PBE0 run on bis-boronic acid (P2_1/c) finished: unit-cell edge length a = 8.807 Å, length of lattice vector b = 7.651 Å, cell length c = 8.107 Å, β = 126.37 deg